{"formula": "cubic CoAl2O4 (100)/tetragonal Sr3Ti2O7 (001)", "xc": "r2SCAN+rVV10", "work of separation [J/m²]": 1.77, "shortest distance across [Å]": 1.79, "interface dipole [eV]": 3.48}
{"formula": "cubic VN (100)/TiSi2 (111) (Fddd)", "xc": "r2SCAN+rVV10", "work of separation [J/m²]": 1.25, "shortest distance across [Å]": 1.78, "contact potential [eV]": -0.884}
{"formula": "P42/mnm MoO2(100) on P63mc AlN(11-20)", "xc": "r2SCAN+rVV10", "remark": "this method failed a lab check: work of separation", "work of separation [J/m²]": 1.97}
{"formula": "Pnma SrNbO3(010) on P4/mmm Sr2Nb5O9(001)", "xc": "r2SCAN+rVV10", "work of separation [J/m²]": 2.81, "shortest distance across [Å]": 1.99, "contact potential [eV]": 1.17}